Simulation summary

Compound	Space group	System	lab value	Method	Remark	Result
NbW2Mo3 intermetallic	No. 38	-	-	MACE-MPA-0 (machine-learned potential)	-	lowest optical phonon at the zone centre (negative if imaginary) 119.0 cm⁻¹
CsCl-type LiMg	-	-	-	MEAM (force field)	-	bulk modulus 21 GPa
LiInAsCl	No. 160	(11-20) slab, 6.3 Å slab	-	DFT-PBEsol	-	ionization energy 5.0 eV
ZrTiGe2Si2	No. 22	(110) slab, 8.8 Å slab	-	DFT-PBEsol	-	work function 4.1 eV
CoPt intermetallic	-	film, in (11-20) orientation,, roughly 8 Å in thickness, a {110} face of the cubic parent, outermost cobalt substituted with iridium	-	vdW-DF-cx	-	density of states within about 0.2 eV of the Fermi level 1.405 states/eV per atom; spin polarisation near the Fermi level -26.95 %; largest spin moment on one atom 1.813 μB
Ta6GaPb intermetallic	No. 200	neutral V_Pb, pure-element reservoirs, 32-atom supercell	-	PET-OMat-S (machine-learned potential)	-	formation energy 2.0 eV
aluminum gallium nitride Al5GaN6	No. 157	(10-10) slab, 9.4 Å slab	-	DFT-PBEsol	-	surface energy 2.4 J/m2
Fe2P	P-62m	-	saturation moment per atom 0.98 μB (hexagonal)	DFT-PBEsol	-	net magnetic moment 1.0 μB/atom
rubidium copper sulfide RbCu4S3	No. 123	Se_S (8-fold site), site fraction 1/12	-	DFT-PBEsol	doubtful	density of states within about 0.4 eV of the Fermi level 0.405 states/eV per atom
Co3Pd intermetallic	No. 25	-	-	RPBE	-	density of states within about 0.4 eV of the Fermi level 0.851 states/eV per atom; spin polarisation near the Fermi level -63.52 %; largest spin moment on one atom 1.800 μB
Cd2ZnS2Se	Imm2	(010) surface, 12.2 Å film	-	SCAN	doubtful: it includes the strain energy of another functional's geometry	surface energy 0.5 J/m2
Sb4S3Te3	-	neutral V_Te (6-fold site) in a sheet, pure-element reservoirs, 20-atom supercell	-	PBE+D3(BJ)	doubtful: it includes the strain energy of another functional's geometry	formation energy 1.7 eV